Simulation summary

Calculations on germanium-doped tetragonal-phase ZrO2 (P42/nmc), doping level 6.25% of cation sites (clamped to the polar phase's (111) plane at +3% biaxial strain, in its own lowest orientation, one quasi-random Zr30Ge2O64 cell) with r2SCAN+rVV10 (remark: not checked against measurements; the tetragonal cell is distorted, and is tetragonal only on average) yield a shortest edge length of the pseudo-cubic unit cell of 5.106 Å, an intermediate axis length of the pseudocubic unit cell of 5.144 Å and a largest of the three pseudocubic cell lengths of 5.273 Å.
With PBEsol, we obtain for P21/c HfO2 co-doped with 6.25% Y on the cation sublattice and 3.12% F on the anion sublattice (stress-free, one quasi-random Hf30Y2O62F2 cell) (remark: not checked against measurements) a shortest edge length of the pseudo-cubic unit cell of 5.125 Å, an intermediate axis length of the pseudocubic unit cell of 5.185 Å and a largest of the three pseudocubic cell lengths of 5.296 Å.
With PBEsol, we obtain for monoclinic (P21/c) Hf0.5Zr0.5O2 with Sn on 6.25% of the cation sites (stress-free, one quasi-random Hf15Zr15Sn2O64 cell) (remark: not checked against measurements) a shortest edge length of the pseudo-cubic unit cell of 5.113 Å, an intermediate axis length of the pseudocubic unit cell of 5.188 Å and a largest of the three pseudocubic cell lengths of 5.291 Å.
Calculations on 12.5 cat.% Y + 6.25 cat.% Ge co-doped tetragonal HfO2 (P42/nmc) with compensating O vacancies on 3.12% of O sites (stress-free, one quasi-random Hf26Y4Ge2O62 cell) with PBEsol (remark: not checked against measurements; the tetragonal cell is distorted, and is tetragonal only on average) yield a shortest edge length of the pseudo-cubic unit cell of 5.076 Å, an intermediate axis length of the pseudocubic unit cell of 5.105 Å and a largest of the three pseudocubic cell lengths of 5.119 Å.
Calculations on vacancy-compensated Cr-doped HfO2 (monoclinic, P21/c) with 12.5% Cr on cation sites and 3.12% vacancies on O sites (stress-free, one quasi-random Hf28Cr4O62 cell) with PBEsol (remark: not checked against measurements) yield a shortest edge length of the pseudo-cubic unit cell of 5.092 Å, an intermediate axis length of the pseudocubic unit cell of 5.121 Å and a largest of the three pseudocubic cell lengths of 5.262 Å.
With r2SCAN+rVV10, we obtain for tetragonal (P42/nmc) Hf0.5Zr0.5O2 with Sc on 12.5% of the cation sites and Nb on 12.5% of the cation sites (stress-free, one quasi-random Hf12Zr12Sc4Nb4O64 cell) (remark: not checked against measurements) a shortest edge length of the pseudo-cubic unit cell of 5.047 Å, an intermediate axis length of the pseudocubic unit cell of 5.059 Å and a largest of the three pseudocubic cell lengths of 5.181 Å.
With PBEsol, we obtain for m-HfO2 (space group P21/c) with substitutional La at 3.12% and Al at 3.12% of cation sites plus charge-compensating vacancies at 1.56% of O sites (stress-free, one quasi-random Hf30LaAlO63 cell) (remark: not checked against measurements) a shortest edge length of the pseudo-cubic unit cell of 5.101 Å, an intermediate axis length of the pseudocubic unit cell of 5.168 Å and a largest of the three pseudocubic cell lengths of 5.284 Å.
Calculations on monoclinic (P21/c) Hf0.5Zr0.5O2 with Y on 6.25% of the cation sites and compensating vacancies on 1.56% of the O sites (clamped to the polar phase's (001) plane at +2% biaxial strain, in its own lowest orientation, one quasi-random Hf15Zr15Y2O63 cell) with r2SCAN (remark: not checked against measurements) yield a shortest edge length of the pseudo-cubic unit cell of 5.168 Å, an intermediate axis length of the pseudocubic unit cell of 5.175 Å and a largest of the three pseudocubic cell lengths of 5.384 Å.
With r2SCAN+rVV10, we obtain for vacancy-compensated Ba-doped HfO2 (monoclinic, P21/c) with 3.12% Ba on cation sites and 1.56% vacancies on O sites (clamped to the polar phase's (001) plane at 0% biaxial strain, in its own lowest orientation, one quasi-random Hf31BaO63 cell) (remark: not checked against measurements) a shortest edge length of the pseudo-cubic unit cell of 5.019 Å, an intermediate axis length of the pseudocubic unit cell of 5.253 Å and a largest of the three pseudocubic cell lengths of 5.254 Å.
With r2SCAN+rVV10, we obtain for tetragonal (P42/nmc) Hf0.5Zr0.5O2 with Ga on 6.25% of the cation sites, Sc on 6.25% of the cation sites and compensating vacancies on 3.12% of the O sites (stress-free, one quasi-random Hf14Zr14Ga2Sc2O62 cell) (remark: not checked against measurements) a shortest edge length of the pseudo-cubic unit cell of 5.066 Å, an intermediate axis length of the pseudocubic unit cell of 5.080 Å and a largest of the three pseudocubic cell lengths of 5.083 Å.
With PBEsol, we obtain for vacancy-compensated Mg-doped Hf0.5Zr0.5O2 (monoclinic, P21/c) with 3.12% Mg on cation sites and 1.56% vacancies on O sites (clamped to the polar phase's (111) plane at 0% biaxial strain, in its own lowest orientation, one quasi-random Zr16Hf15MgO63 cell) (remark: not checked against measurements; the monoclinic phase is strongly distorted) a shortest edge length of the pseudo-cubic unit cell of 5.067 Å, an intermediate axis length of the pseudocubic unit cell of 5.170 Å and a largest of the three pseudocubic cell lengths of 5.382 Å.
Calculations on monoclinic (P21/c) ZrO2 (clamped to the polar phase's (101) plane at +2% biaxial strain, in its own lowest orientation) with LDA (remark: not checked against measurements) yield a shortest edge length of the pseudo-cubic unit cell of 4.993 Å, an intermediate axis length of the pseudocubic unit cell of 5.056 Å and a largest of the three pseudocubic cell lengths of 5.117 Å.
With r2SCAN, we obtain for germanium and titanium co-doped tetragonal-phase Hf0.5Zr0.5O2 (P42/nmc), at 6.25% and 6.25% of cation sites, respectively (stress-free, one quasi-random Hf14Zr14Ge2Ti2O64 cell) (remark: not checked against measurements; the tetragonal cell is distorted, and is tetragonal only on average) a shortest edge length of the pseudo-cubic unit cell of 5.044 Å, an intermediate axis length of the pseudocubic unit cell of 5.053 Å and a largest of the three pseudocubic cell lengths of 5.245 Å.
Calculations on Hf0.5Zr0.5O2 + 6.25 at.% Zn (cation basis), orthorhombic Pbca, antipolar, with 3.12% of O sites empty to balance the dopant charge (stress-free, one quasi-random Hf15Zr15Zn2O62 cell) with LDA (remark: not checked against measurements) yield a shortest edge length of the pseudo-cubic unit cell of 4.959 Å, an intermediate axis length of the pseudocubic unit cell of 5.035 Å and a largest of the three pseudocubic cell lengths of 5.177 Å.
Calculations on monoclinic P21/c ZrO2 co-doped with Gd (12.5%) and Ta (12.5%) on the cation sublattice (stress-free, one quasi-random Zr24Gd4Ta4O64 cell) with PBEsol (remark: not checked against measurements) yield a shortest edge length of the pseudo-cubic unit cell of 5.144 Å, an intermediate axis length of the pseudocubic unit cell of 5.241 Å and a largest of the three pseudocubic cell lengths of 5.302 Å.
Calculations on non-polar orthorhombic Hf0.5Zr0.5O2 (space group Pbcn) co-doped with 12.5 cat.% Lu and 12.5 cat.% Nb (stress-free, one quasi-random Hf12Zr12Lu4Nb4O64 cell) with PBEsol (remark: not checked against measurements) yield a shortest edge length of the pseudo-cubic unit cell of 4.942 Å, an intermediate axis length of the pseudocubic unit cell of 5.205 Å and a largest of the three pseudocubic cell lengths of 5.714 Å.
With r2SCAN, we obtain for P42/nmc tetragonal ZrO2, Gd on 6.25% of cation sites, compensating O vacancies on 1.56% of O sites (clamped to the polar phase's (001) plane at 0% biaxial strain, in its own lowest orientation, one quasi-random Zr30Gd2O63 cell) (remark: not checked against measurements) a shortest edge length of the pseudo-cubic unit cell of 5.099 Å, an intermediate axis length of the pseudocubic unit cell of 5.112 Å and a largest of the three pseudocubic cell lengths of 5.292 Å.
Calculations on polar orthorhombic (Pca21) ZrO2 with Ti on 6.25% of the cation sites (clamped to the polar phase's (111) plane at +1% biaxial strain, in its own lowest orientation, one quasi-random Zr30Ti2O64 cell) with r2SCAN (remark: not checked against measurements) yield a shortest edge length of the pseudo-cubic unit cell of 5.067 Å, an intermediate axis length of the pseudocubic unit cell of 5.095 Å and a largest of the three pseudocubic cell lengths of 5.322 Å.
With r2SCAN, we obtain for monoclinic (P21/c) Hf0.5Zr0.5O2 with Ca on 6.25% of the cation sites and Nb on 12.5% of the cation sites (stress-free, one quasi-random Hf13Zr13Nb4Ca2O64 cell) (remark: not checked against measurements) a shortest edge length of the pseudo-cubic unit cell of 5.131 Å, an intermediate axis length of the pseudocubic unit cell of 5.205 Å and a largest of the three pseudocubic cell lengths of 5.304 Å.
With r2SCAN+rVV10, we obtain for the antipolar Pbca phase of Hf0.5Zr0.5O2 with 6.25% Si substitution on the cation sublattice (clamped to the polar phase's (111) plane at +3% biaxial strain, in its own lowest orientation, one quasi-random Hf15Zr15Si2O64 cell) (remark: not checked against measurements) a shortest edge length of the pseudo-cubic unit cell of 5.087 Å, an intermediate axis length of the pseudocubic unit cell of 5.117 Å and a largest of the three pseudocubic cell lengths of 5.278 Å.
With r2SCAN+rVV10, we obtain for Hf0.5Zr0.5O2 + 9.38 at.% Mn (cation basis), orthorhombic Pbca, antipolar, with 4.69% of O sites empty to balance the dopant charge (stress-free, one quasi-random Zr15Hf14Mn3O61 cell) (remark: not checked against measurements) a shortest edge length of the pseudo-cubic unit cell of 5.033 Å, an intermediate axis length of the pseudocubic unit cell of 5.092 Å and a largest of the three pseudocubic cell lengths of 5.188 Å.
Calculations on P42/nmc ZrO2 with 12.5 cation% Ge layered plane by plane into adjacent cation planes normal to the polar phase's b-axis (stress-free, Zr28Ge4O64 cell) with r2SCAN+rVV10 (remark: not checked against measurements) yield a shortest edge length of the pseudo-cubic unit cell of 5.024 Å, an intermediate axis length of the pseudocubic unit cell of 5.086 Å and a largest of the three pseudocubic cell lengths of 5.160 Å.
Calculations on tin-doped tetragonal-phase Hf0.5Zr0.5O2 (P42/nmc), doping level 18.8% of cation sites (stress-free, one quasi-random Hf13Zr13Sn6O64 cell) with r2SCAN+rVV10 (remark: not checked against measurements) yield a shortest edge length of the pseudo-cubic unit cell of 5.062 Å, an intermediate axis length of the pseudocubic unit cell of 5.078 Å and a largest of the three pseudocubic cell lengths of 5.265 Å.
Calculations on monoclinic (P21/c) HfO2 with Gd on 6.25% of the cation sites, Ce on 3.12% of the cation sites and compensating vacancies on 1.56% of the O sites (stress-free, one quasi-random Hf29Gd2CeO63 cell) with r2SCAN (remark: not checked against measurements) yield a shortest edge length of the pseudo-cubic unit cell of 5.147 Å, an intermediate axis length of the pseudocubic unit cell of 5.212 Å and a largest of the three pseudocubic cell lengths of 5.314 Å.
Calculations on polar orthorhombic (Pca21) ZrO2 with Y on 6.25% of the cation sites and Ta on 6.25% of the cation sites (clamped to the polar phase's (001) plane at +2% biaxial strain, in its own lowest orientation, one quasi-random Zr28Y2Ta2O64 cell) with LDA (remark: not checked against measurements) yield a shortest edge length of the pseudo-cubic unit cell of 4.953 Å, an intermediate axis length of the pseudocubic unit cell of 5.124 Å and a largest of the three pseudocubic cell lengths of 5.320 Å.
Calculations on tetragonal (P42/nmc) HfO2 with Zr on 50% of the cation sites, with the dopants filling adjacent cation planes in turn, normal to the polar phase's a axis (stress-free, Hf16Zr16O64 cell) with r2SCAN+rVV10 yield a shortest edge length of the pseudo-cubic unit cell of 5.064 Å, an intermediate axis length of the pseudocubic unit cell of 5.064 Å and a largest of the three pseudocubic cell lengths of 5.188 Å.
Calculations on calcium-doped HfO2 in the polar Pca2_1 phase, Ca on 3.12% of cation sites with compensating V_O on 1.56% of O sites (clamped to the polar phase's (001) plane at +3% biaxial strain, in its own lowest orientation, one quasi-random Hf31CaO63 cell) with LDA (remark: not checked against measurements) yield a shortest edge length of the pseudo-cubic unit cell of 4.884 Å, an intermediate axis length of the pseudocubic unit cell of 5.130 Å and a largest of the three pseudocubic cell lengths of 5.341 Å.
Calculations on Sr-doped t-ZrO2 (P42/nmc, 6.25% cation substitution, 3.12% of O sites vacant for charge compensation, dopants filling successive cation planes normal to the polar-phase c axis) (stress-free, Zr30Sr2O62 cell) with PBEsol (remark: not checked against measurements; the tetragonal cell is distorted, and is tetragonal only on average) yield a shortest edge length of the pseudo-cubic unit cell of 5.117 Å, an intermediate axis length of the pseudocubic unit cell of 5.136 Å and a largest of the three pseudocubic cell lengths of 5.160 Å.
Calculations on lanthanum and niobium co-doped tetragonal-phase ZrO2 (P42/nmc), at 3.12% and 3.12% of cation sites, respectively (stress-free, one quasi-random Zr30LaNbO64 cell) with LDA (remark: not checked against measurements) yield a shortest edge length of the pseudo-cubic unit cell of 5.044 Å, an intermediate axis length of the pseudocubic unit cell of 5.054 Å and a largest of the three pseudocubic cell lengths of 5.126 Å.
With PBEsol, we obtain for Ce-doped polar orthorhombic HfO2 (Pca2₁) with Ce on 6.25% of cation sites (clamped to the polar phase's (111) plane at +1% biaxial strain, in its own lowest orientation, one quasi-random Hf30Ce2O64 cell) (remark: not checked against measurements) a shortest edge length of the pseudo-cubic unit cell of 5.070 Å, an intermediate axis length of the pseudocubic unit cell of 5.089 Å and a largest of the three pseudocubic cell lengths of 5.268 Å.
Calculations on monoclinic (P21/c) HfO2 (clamped to the polar phase's (001) plane at -1% biaxial strain, in its own lowest orientation) with r2SCAN+rVV10 (remark: not checked against measurements) yield a shortest edge length of the pseudo-cubic unit cell of 4.968 Å, an intermediate axis length of the pseudocubic unit cell of 5.179 Å and a largest of the three pseudocubic cell lengths of 5.285 Å.
Calculations on 12.5 cat.% Al + 6.25 cat.% Si co-doped tetragonal ZrO2 (P42/nmc) with compensating O vacancies on 3.12% of O sites (stress-free, one quasi-random Zr26Al4Si2O62 cell) with r2SCAN (remark: not checked against measurements) yield a shortest edge length of the pseudo-cubic unit cell of 5.018 Å, an intermediate axis length of the pseudocubic unit cell of 5.032 Å and a largest of the three pseudocubic cell lengths of 5.199 Å.